Simulation summary

Compound  Space group  Theory  Remark  Energy of mixing from HgZn7S8 and HgZn7Se8 in the Pm structure [meV/atom]
HgS4Se4Zn7  #6  PBE+D3(BJ)  doubtful: it includes the strain energy of another functional's geometry  4.073